{"compound": "trigonal ordered MoS0.5SeTe0.5", "space_group": "P3m1", "system": "substitutional Cl impurity at the Se site (Cl_Se) (site 1 of 2), 12.5% Cl doping", "method": "MS2", "computed largest gap near E_F [eV]": 0.314, "computed electronic gap between occupied and empty levels [eV]": 0.000}
{"compound": "monoclinic Pt3PdSi8", "space_group": "C2/m", "method": "HSE06", "remark": "doubtful: the k-mesh, or the interpolation on it, may be too coarse", "electronic DOS in a window of about ±0.4 eV centered on the Fermi energy [states/eV per atom]": 0.251}
{"compound": "NiAs-type PdTe", "system": "substitutional Li impurity at the Pd site (Li_Pd), 1/16 substitution", "method": "r2SCAN", "substitutional energy [eV]": -0.95}
{"compound": "orthorhombic ordered Mg0.75Zn0.25O", "space_group": "Imm2", "method": "r2SCAN", "average volume per atom [Å³/atom]": 11.1}
{"compound": "tetragonal Pd2RuFeSc4", "space_group": "P4/mmm", "method": "LDA", "electronic DOS in a window of about ±0.4 eV centered on the Fermi energy [states/eV per atom]": 0.478}
{"compound": "rhombohedral MoTaZr2C4(11-20) surface", "space_group": "R3m", "system": "slab thickness = 6.4 Å", "method": "PBEsol", "work function [eV]": 3.71}
{"compound": "perovskite VLaO3(100) surface", "space_group": "Pnma", "system": "slab thickness = 11.0 Å", "method": "PBEsol", "remark": "not the ground state", "work function [eV]": 3.18}
{"compound": "MoPt2Si3", "space_group": "Pmc21", "method": "HSE06", "remark": "doubtful: it includes the strain energy of another functional's geometry", "formation energy [eV atom⁻¹]": -0.75}
{"compound": "PdNi2S4", "space_group": "I41/amd", "system": "neutral S vacancy, 28-atom cell, from the pure elements", "method": "r2SCAN", "formation energy E_f [eV]": 1.30}
{"compound": "cubic NiAsS", "space_group": "P2_13", "system": "neutral S vacancy (V_S), pure-element reservoirs, 24-atom supercell", "method": "MACE-MPA-0 (machine-learned potential)", "formation energy E_f [eV]": 1.89}
{"compound": "In3GaSe2S2", "space_group": "Pm", "system": "neutral Ga-on-In antisite (next to 1 In, 1 S and 2 Se), 32-atom cell, from the pure elements", "method": "SOGGA", "remark": "doubtful: it includes the strain energy of another functional's geometry", "formation energy E_f [eV]": -0.18}
{"compound": "AuInSb", "space_group": "F-43m", "system": "(110) surface, 4.7 Å film", "method": "WC", "work function [eV]": 4.40}
{"compound": "tetragonal Sn4Ag(101) surface", "space_group": "P4/nbm", "system": "slab thickness = 6.6 Å", "method": "PBEsol", "remark": "doubtful", "electronic DOS in a window of about ±0.2 eV centered on the Fermi energy [states/eV per atom]": 0.384}
{"compound": "tetragonal PtRuHfSi2", "space_group": "I-4m2", "method": "HSE06", "electronic DOS in a window of about ±0.2 eV centered on the Fermi energy [states/eV per atom]": 0.289}
{"compound": "monoclinic SnAu9(100) surface", "space_group": "C2/m", "system": "slab thickness = 4.7 Å", "method": "LDA", "electronic DOS in a window of about ±0.2 eV centered on the Fermi energy [states/eV per atom]": 0.245}
{"compound": "trigonal GaBAs2", "space_group": "P3m1", "system": "neutral As vacancy (V_As) (next to 1 B and 3 Ga), pure-element reservoirs, 36-atom supercell", "method": "rMS-RPBEl", "formation energy E_f [eV]": 1.26}